crystal  symmetry  case  functional  remark  result
hexagonal Ti  P63/mmc  Os_Ti at the (0001) I2 stacking fault  r2SCAN  this method probably overstates the magnetism  magnetic moment of Os at the site nearest the fault plane 0.00 μB
hexagonal Zr  P63/mmc  substitutional Os atom  r2SCAN  -  Os magnetic moment 0 μB; relaxation volume -11.2 Å³; nearest Os–Zr separation 2.69 Å